Simulation summary

We ran SevenNet-0 (machine-learned potential) on monoclinic PdIrHf2 in No. 12 and found that its bulk modulus is 139 GPa.
When Cd_Pd (7-fold site) in monoclinic Pd8PtSr3 in No. 12 (1-in-24 replacement) is calculated with r²SCAN, the density of states within about 0.4 eV of the Fermi level is 0.565 states/eV per atom.
When rhombohedral TaFeMn2O6 in No. 146 is calculated with r²SCAN, the calculated widest gap near the Fermi level is 0.924 eV and the calculated gap between filled and empty levels is 0.924 eV.
When Nb2WMoSi8 in Cmm2 is calculated with HSE, the density of states within about 0.4 eV of the Fermi level is 0.215 states/eV per atom.
When the (11-20) surface plane of rhombohedral Nb2Zr2C3 in No. 166 (4.8 Å thick film) is calculated with GGA-PBEsol, the work function is 3.50 eV.
We ran rSCAN on neutral Sc_Sb in monoclinic ScK2SbTe4 in No. 10 (32-atom cell, chemical potentials of the pure elements) (remark: doubtful: it includes the strain energy of another functional's geometry) and found that its defect formation energy is -3.46 eV.
We ran MS-PBEl on O_N in orthorhombic Zr4PN2 in No. 63 (1-in-8 replacement) (remark: doubtful: it includes the strain energy of another functional's geometry) and found that its substitution energy is -1.41 eV.
We ran optB88-vdW on monoclinic ordered WS1.5Se0.5 in No. 8 (remark: doubtful) and found that its mean electron mass is 0.54 m_e.